First-principles data

formula & case & theory & remark & result \\
\hline
initially bare Si0.5Ge0.5(100), with buckled dimers (p(2×2)), after adsorbing 4.9 F per nm² & reaction 1/2 F2(g) → F(surface), 1.23 nm² cell & RPA@PBEsol//r²SCAN+rVV10 & r2SCAN+rVV10 missed its lab check on metals; a rebuilt layer, which a real surface needn't reach; one random arrangement of the alloy & mean ΔE$_{rxn}$ from zero up to this coverage -4.27 eV \\
hydroxylated rutile SnO2(110), with 4.7 terminal OH and 4.7 bridging OH per nm², after replacing 9.3 OH per nm² by Cl & reaction OH(surface) + HCl(g) → Cl(surface) + H2O(g), 1.29 nm² cell & RPBE//r²SCAN+rVV10 & not checked against measurements; sensitive to the slab's thickness & mean ΔE$_{rxn}$ from zero up to this coverage 0.12 eV; avg. reaction energy, initial coverage 7.0 nm⁻², final coverage as stated 0.59 eV \\
monolayer MoS2, after adsorbing 2.9 H per nm² & reaction 1/2 H2(g) → H(surface), 1.40 nm² cell & rev-vdW-DF2//r²SCAN+rVV10 & not checked against measurements & mean ΔE$_{rxn}$ from zero up to this coverage 1.46 eV; avg. reaction energy, initial coverage 1.4 nm⁻², final coverage as stated 1.44 eV \\
initially clean monoclinic HfO$_2$($\bar{1}$11) with 6.9 O per nm² each replaced by 2 Cl & reaction O(surface) + 2 HCl(g) → 2 Cl(surface) + H2O(g), A = 1.31 nm² per surface cell & RPBE//r²SCAN+rVV10 & not checked against measurements; a rebuilt layer, which a real surface needn't reach & mean ΔE$_{rxn}$ from zero up to this coverage -0.27 eV; avg. reaction energy, initial coverage 5.3 nm⁻², final coverage as stated 0.25 eV \\
Si(110), with one H on each top Si atom, after adsorbing 1.6 HF per nm² & reaction HF(g) → HF(surface, split or whole), 1.25 nm² cell & r²SCAN+rVV10 & this method missed its lab check on metals; a rebuilt layer, which a real surface needn't reach & mean ΔE$_{rxn}$ from zero up to this coverage -1.00 eV; avg. reaction energy, initial coverage 0.8 nm⁻², final coverage as stated -1.28 eV \\
InP(110) + 8.2 H/nm² (adsorbed on the bare surface) & reaction 1/2 H2(g) → H(surface), A = 1.47 nm² per surface cell & rev-vdW-DF2//r²SCAN+rVV10 & r2SCAN+rVV10 missed its lab check on metals & mean ΔE$_{rxn}$ from zero up to this coverage -0.17 eV; avg. reaction energy, initial coverage 5.4 nm⁻², final coverage as stated -0.15 eV \\
NiAl(110) + 13.0 H/nm² (adsorbed on the bare surface) & reaction H(g) → H(surface), A = 0.92 nm² per surface cell & RPBE//r²SCAN+rVV10 & r2SCAN+rVV10 missed its lab check & mean ΔE$_{rxn}$ from zero up to this coverage -2.32 eV \\
Cl-adsorbed Pt(110) (θ = 2.3 Cl/nm², initially adsorbate-free surface) & reaction 1/2 Cl2(g) → Cl(surface), A = 0.87 nm² per surface cell & r²SCAN+rVV10 & this method missed its lab check; its electronic state is in doubt; r2SCAN+rVV10's magnetism here may be an artefact & mean ΔE$_{rxn}$ from zero up to this coverage -2.19 eV; avg. reaction energy, initial coverage 1.1 nm⁻², final coverage as stated -2.22 eV \\
N-adsorbed Cu(100) (θ = 15.8 N/nm², initially adsorbate-free surface) & reaction NH3(g) → N(surface) + 3/2 H2(g), A = 1.01 nm² per surface cell & RPBE//r²SCAN+rVV10 & r2SCAN+rVV10 missed its lab check; a rebuilt layer, which a real surface needn't reach & mean ΔE$_{rxn}$ from zero up to this coverage 2.14 eV \\
Ge(111), H-capped at every top Ge atom, with I in place of 4.8 H per nm² & reaction H(surface) + HI(g) → I(surface) + H2(g), A = 1.25 nm² per surface cell & RPA@PBEsol//r²SCAN+rVV10 & r2SCAN+rVV10 missed its lab check on metals & mean ΔE$_{rxn}$ from zero up to this coverage -0.98 eV \\
fluorinated monoclinic ZrO2(001), with 7.5 bridging F per nm², after adsorbing 7.5 HF per nm² & reaction HF(g) → HF(surface, split or whole), 1.07 nm² cell & r²SCAN+rVV10 & not checked against measurements; a rebuilt layer, which a real surface needn't reach & mean ΔE$_{rxn}$ from zero up to this coverage -1.47 eV; avg. reaction energy, initial coverage 5.6 nm⁻², final coverage as stated -1.36 eV \\
a-Al$_2$O$_3$ with surface OH (rearranged structure) after OH → Cl exchange at 3.6 sites/nm² & reaction OH(surface) + HCl(g) → Cl(surface) + H2O(g), A = 1.11 nm² per surface cell & rev-vdW-DF2//r²SCAN+rVV10 & not checked against measurements; a rebuilt layer, which a real surface needn't reach; one patch of a glass that a learned potential made & mean ΔE$_{rxn}$ from zero up to this coverage -0.05 eV; avg. reaction energy, initial coverage 1.8 nm⁻², final coverage as stated -0.03 eV \\
AlN(10-10), with one NH2 on each top Al and one H on each top N, after replacing 1.1 NH2 per nm² by Cl & reaction NH2(surface) + HCl(g) → Cl(surface) + NH3(g), A = 0.93 nm² per surface cell & RPBE//r²SCAN+rVV10 & not checked against measurements & mean ΔE$_{rxn}$ from zero up to this coverage -0.99 eV \\
hydroxylated bixbyite In$_2$O$_3$(111) surface bearing 3.4 bridging OH/nm², after 1.1 OH/nm² were substituted by Cl & reaction OH(surface) + 1/2 Cl2(g) → Cl(surface) + 1/2 O2(g) + 1/2 H2(g), A = 1.78 nm² per surface cell & RPBE//r²SCAN+rVV10 & not checked against measurements & mean ΔE$_{rxn}$ from zero up to this coverage 0.59 eV \\
hydroxylated wurtzite ZnO(0001) (5.6 bridging OH nm⁻²) after F substitution of 3.7 OH nm⁻² & reaction OH(surface) + 1/2 F2(g) → F(surface) + 1/2 O2(g) + 1/2 H2(g), A = 1.08 nm² per surface cell & HSE06//r²SCAN+rVV10 & not checked against measurements; the polar slab has an unscreened field & mean ΔE$_{rxn}$ from zero up to this coverage -0.75 eV \\
initially bare W(110), after adsorbing 14.2 F per nm² & reaction F(g) → F(surface), 0.85 nm² cell & r²SCAN+rVV10 & this method missed its lab check & mean ΔE$_{rxn}$ from zero up to this coverage -5.02 eV \\
rearranged hydroxylated (OH-terminated) hexagonal La$_2$O$_3$(0001) surface at an adsorbed HCl coverage of 0.8 nm⁻² & reaction HCl(g) → HCl(surface, split or whole), A = 1.20 nm² per surface cell & r²SCAN+rVV10 & not checked against measurements & mean ΔE$_{rxn}$ from zero up to this coverage -2.48 eV \\
reconstructed clean β-Si$_3$N$_4$(0001) surface after replacement of 4.0 N atoms per nm² with 3 Cl each & reaction N(surface) + 3 HCl(g) → 3 Cl(surface) + NH3(g), A = 1.50 nm² per surface cell & r²SCAN+rVV10 & not checked against measurements; a rebuilt layer, which a real surface needn't reach; its edge-sharing tetrahedra may be unusually reactive & mean ΔE$_{rxn}$ from zero up to this coverage -3.80 eV; avg. reaction energy, initial coverage 2.7 nm⁻², final coverage as stated -0.64 eV \\
N-adsorbed Al(111) (θ = 1.2 N/nm², initially adsorbate-free surface) & reaction 1/2 N2(g) → N(surface), A = 0.83 nm² per surface cell & RPBE//r²SCAN+rVV10 & r2SCAN+rVV10 missed its lab check; a rebuilt layer, which a real surface needn't reach & mean ΔE$_{rxn}$ from zero up to this coverage -0.58 eV \\
Ru(0001), with a quarter layer of O in hcp hollows (2×2), after adsorbing 7.9 Cl per nm² & reaction Cl(g) → Cl(surface), 1.01 nm² cell & rev-vdW-DF2//r²SCAN+rVV10 & r2SCAN+rVV10 missed its lab check & mean ΔE$_{rxn}$ from zero up to this coverage -3.29 eV \\
Br-adsorbed Ag(100) (θ = 12.0 Br/nm², initially adsorbate-free surface) & reaction Br(g) → Br(surface), A = 1.33 nm² per surface cell & r²SCAN+rVV10 & this method missed its lab check; a rebuilt layer, which a real surface needn't reach & mean ΔE$_{rxn}$ from zero up to this coverage -2.67 eV \\
rearranged form of amorphous SiO2 with OH, after replacing 0.7 OH per nm² by F & reaction OH(surface) + HF(g) → F(surface) + H2O(g), 1.45 nm² cell & RPBE//r²SCAN+rVV10 & not checked against measurements; one patch of a glass that a learned potential made & mean ΔE$_{rxn}$ from zero up to this coverage -0.40 eV \\
initially bare RuAl(110), after adsorbing 1.0 S per nm² & reaction H2S(g) → S(surface) + H2(g), 1.00 nm² cell & r²SCAN+rVV10 & this method missed its lab check; r2SCAN+rVV10's magnetism here may be an artefact & mean ΔE$_{rxn}$ from zero up to this coverage -2.23 eV \\
S-adsorbed Ni(111) (θ = 9.6 S/nm², initially adsorbate-free surface) & reaction 1/2 S2(g) → S(surface), A = 0.62 nm² per surface cell & r²SCAN+rVV10 & this method missed its lab check; a rebuilt layer, which a real surface needn't reach; its electronic state is in doubt & mean ΔE$_{rxn}$ from zero up to this coverage -2.29 eV; avg. reaction energy, initial coverage 6.4 nm⁻², final coverage as stated -1.33 eV \\